Simulation summary

CuI3 (P-1), neutral I vacancy (site 3 of 3), 32-atom cell, Cu-rich | HSE06 hybrid DFT (remark: doubtful: it includes the strain energy of another functional's geometry) | E_form: -0.05 eV
V8Rh (No. 139), neutral vanadium monovacancy (next to 8 V), 27-atom cell, Rh-rich growth conditions | HSE06 hybrid DFT (remark: doubtful: it includes the strain energy of another functional's geometry) | E_form: 2.67 eV
AuBiOS (No. 67), neutral Bi antisite on the S site, 32-site supercell, all Δμ = 0 relative to the elemental phases | OFR2 (remark: doubtful: it includes the strain energy of another functional's geometry) | E_form: 2.41 eV
Ca2InBiN (P4/mmm), neutral N vacancy, 30-atom cell, from the pure elements | MACE-MPA-0 (machine-learned potential) | E_form: 0.47 eV
Ba2SrMg (No. 99), neutral Ba monovacancy (13-fold site), 32-site supercell, all Δμ = 0 relative to the elemental phases | DFT (PBEsol) | E_form: 1.33 eV
TiPd4Al3 (No. 166), neutral Al antisite on the Ti site, 32-site supercell, all Δμ = 0 relative to the elemental phases | DFT (PBEsol) | E_form: -0.45 eV
Ti2Ru3Ni2Al3 (No. 99), neutral Ti monovacancy (next to 1 Al, 8 Ru and 5 Ti), 40-site supercell, all Δμ = 0 relative to the elemental phases | HSE06 hybrid DFT (remark: doubtful: it includes the strain energy of another functional's geometry) | E_form: 5.17 eV
Pd4CuAl3 (No. 123), neutral Pd antisite on the Al site (14-fold site), 32-site supercell, all Δμ = 0 relative to the elemental phases | r2SCAN meta-GGA | E_form: 1.34 eV
Ba6RhSb2 (No. 157), neutral native Rh interstitial, 27-site supercell, all Δμ = 0 relative to the elemental phases | HSE06 hybrid DFT (remark: doubtful: it includes the strain energy of another functional's geometry) | E_form: -1.01 eV
InTeI (C2/m), neutral Te-on-I antisite, 36-atom cell, from the pure elements | rev-vdW-DF2 (remark: doubtful: it includes the strain energy of another functional's geometry) | E_form: 1.90 eV
ScTeI (P3m1), neutral Te vacancy, 27-atom cell, from the pure elements | HSE06+D3(BJ) (remark: doubtful: it includes the strain energy of another functional's geometry) | E_form: 4.29 eV
Mg5In2Ga (C2/m), neutral Mg vacancy (next to 4 Ga and 8 Mg), 32-atom cell, from the pure elements | HSE06 hybrid DFT (remark: doubtful: it includes the strain energy of another functional's geometry) | E_form: 0.42 eV